DFT results

Compound; Space group; Method; Remark; net magnetic moment μ [μB/atom]
V14Cd3C7; P-3m1; PBEsol; -; 0.0
BiGa2Pt6Mg3; I4/mmm; r2SCAN; -; 0.0
MoZn3N4; Pnma; HSE06; -; 0.0
Si2SeS3; P42/nmc; r²SCAN+rVV10; -; 0.0
potassium disulfate (K2S2O7); C2/c; r2SCAN; -; 0.0
Nb3TaLi4O12; R3; r2SCAN; -; 0.0
Al2HgLi2S5; C222_1; r2SCAN; -; 0.0
ZrMg22Li3Ge13; R3; r2SCAN; -; 0.0
TaAg3O4; C2/c; r2SCAN; -; 0.0
InAg3F6; P2_1/c; r²SCAN+rVV10; -; 0.0
WMoO6; P2/m; r²SCAN+U; -; 0.0
Pa2N3Te; P4/nmm; r2SCAN; -; 0.0
BeMgTe2; P4_12_12; r²SCAN+rVV10; -; 0.0
Rh2Ge3Te3; P-1; r²SCAN+rVV10; -; 0.0
YRuSi; P4/nmm; r2SCAN; -; 0.0
Na2Mg2NiGa4Al18Ti2O41; C2/m; r2SCAN; -; 0.0
Cu3WAsSe3; R3m; r2SCAN; -; 0.0
ZnInGa2As3Te; Cmc21; r2SCAN; -; 0.0
ZnTa5; P4/mmm; r2SCAN; -; 0.0
Al16Gd12Si3O48; R3; r2SCAN; the magnetic order is undecided; 0.2
NbNi4Cu4InGa6; P-43m; r²SCAN+rVV10; -; 0.0
Ta3GaB; Cmcm; r2SCAN; -; 0.0
Ba2SrTi2O7; I4/mmm; r²SCAN+rVV10; -; 0.0
NaSi6N4; Cc; r2SCAN; -; 0.0
Co2ThCAs; Cmcm; r2SCAN; -; 0.0
B13C3N12; P-3m1; r²SCANh; -; 0.0
OsEr5Ge3; P6_3/mcm; r2SCAN; 4f moments left out; 0.0
GaZn3Mg8Se12; P1; HSEsol; -; 0.0
RhSn2; I4/mcm; r2SCAN; -; 0.0
Lu4HfGe3O14; R-3m; r2SCAN; -; 0.0
Ti8Ba4As8O3; P4/mmm; r2SCAN; -; 0.0
CsIr4Al3Sb; P4/nmm; r²SCAN+rVV10; -; 0.0